Simulation summary

A (110)-oriented surface of niobium indium antimonide (NbIn7Sb8) in F-43m, cubic was studied in r2SCAN (remark: on (110), C next to In, H to In and Sb), where its dissociative adsorption barrier of gas-phase CH4 (r2SCAN) equals 2.29 eV, its r²SCAN barrier height ΔE‡ for dissociating adsorbed CH4 equals 2.38 eV and its ETS(CH4 dissociation, r²SCAN) equals 2.29 eV.